First-principles data

CrNi₄ (I4/m), (001) surface, 3.4 Å film by r²SCAN+SOC → net magnetization 1.45 μB per atom
Fe₄IrAl₅, (110)-oriented film, about 8 Å thick, with In for the outermost Al by DFT-LDA → net magnetization 0.72 μB per atom
NbGe, (001)-oriented film, about 10 Å thick, with Mn for the outermost Nb by DFT (PBEsol) → net magnetization 0.37 μB per atom
Cr₂Pd₃Pt₅ (Pm) by DFT-LDA (remark: not the ground state) → net magnetization 0.00 μB per atom
Pt₄In, (100)-oriented film, about 9 Å thick ({310} on the underlying cubic axes), with Ni for the outermost Pt by TM → net magnetization 0.18 μB per atom
RbLiRhF6 (P312), (11-20) surface, 5.3 Å film by DFT (PBEsol) → net magnetization 0.11 μB per atom
VSn₂Se₆ (C2/m), 2D sheet, 2 layers by DFT-LDA → net magnetization 0.10 μB per atom
MnSn₄Te₅ (I4) by PBEsol+SOC (remark: not the ground state) → net magnetization 0.50 μB per atom
RhCo₄Pt₃ (C2/m), (010) surface, 4.0 Å film by DFT (PBEsol) → net magnetization 1.20 μB per atom
FeRhS₄ (P2₁/c), (001) surface, 11.0 Å film by DFT (r2SCAN) → net magnetization 0.17 μB per atom
FePt₄ (I4/m), (110) surface, 4.3 Å film by DFT (r2SCAN) → net magnetization 1.05 μB per atom
Co6Ni5 (P-1) by DFT (PBEsol) → net magnetization 1.17 μB per atom
NbV2Ga2, (001) film, about 10 Å thick ({110} on the underlying tetragonal axes), with Ti for the outermost V by HSE12s (remark: doubtful) → net magnetization 0.52 μB per atom
neptunium tribromide (NpBr₃) (P6₃/m) by HISS → net magnetization 1.00 μB per atom
NpCuPO (P4/nmm), (100) surface, 3.7 Å film by optPBE-vdW → net magnetization 0.79 μB per atom
Mn₂Pt₁₀AsP (I4/mmm) by hybrid DFT (HSE06) → net magnetization 0.70 μB per atom
Mg₄MnSTe₄ (I-4) by DFT (r2SCAN) → net magnetization 0.50 μB per atom
TiVO₄, (110)-oriented film, about 14 Å thick ({112} on the underlying tetragonal axes) by hybrid DFT (HSE06) → net magnetization 0.17 μB per atom
Ca2FeReO6 (P21/c) by DFT (r2SCAN) (remark: doubtful) → net magnetization 0.30 μB per atom [measured: saturation moment per atom 0.22 μB (double perovskite, 4.2 K, at 5 T)]
CoNi₃ (R-3m), (11-20) surface, 3.7 Å film by PBEsol+SOC → net magnetization 1.04 μB per atom
Y₃MnAl₃Si₂ (P-62m) by DFT-LDA (remark: not the ground state) → net magnetization 0.19 μB per atom
VPd₅ (Cmmm), (100) surface, 7.7 Å film by DFT (PBEsol) → net magnetization 0.10 μB per atom
ZrTi₄Co (P4/mmm), (110) surface, 4.2 Å film by DFT (PBEsol) → net magnetization 0.00 μB per atom
Cr₂SbTe₆ (P-31m), (11-20) surface, 3.5 Å film by DFT (r2SCAN) (remark: not the ground state) → net magnetization 0.78 μB per atom
Ni3Pd3AgBi (Amm2) by r²SCAN+rVV10 → net magnetization 0.18 μB per atom
Cr3Fe (R-3m), (0001) surface, 4.0 Å film by DFT (r2SCAN) (remark: doubtful) → net magnetization 1.33 μB per atom
PtNi₅ (P4/mmm), (110) surface, 3.6 Å film by DFT (PBEsol) → net magnetization 0.67 μB per atom
Fe5Rh (C2/m) by hybrid DFT (HSE06) → net magnetization 2.58 μB per atom
Rb₃TiCl₆ (R-3) by DFT (r2SCAN) → net magnetization 0.10 μB per atom
Ba₂CoB₂O₆ (C2/m), (010) surface, 7.9 Å film by DFT (PBEsol) (remark: not the ground state) → net magnetization 0.27 μB per atom
HfTaMn₂ (P4/mmm), (110) surface, 6.5 Å film by DFT-LDA → net magnetization 0.52 μB per atom
Li₃CeBi₂ (C2/m) by DFT (r2SCAN) → net magnetization 0.17 μB per atom